Simulation summary

DD-PBE0 on HSE06 geometries gives a N-on-B antisite defect in zincblende boron nitride (charge +1, spin 1/2, about C3v symmetry, nucleus: B with 4 N at 1.51 to 1.57 Å, 1.51 Å from the atom with the most spin, mean of 3 alike) an isotropic component of the boron-11 hyperfine interaction of -16.4 MHz, a ¹¹B anisotropic hyperfine constant b (A∥ = a + 2b) of 2.55 MHz and a Voronoi atomic spin population ρ of -0.003 electrons.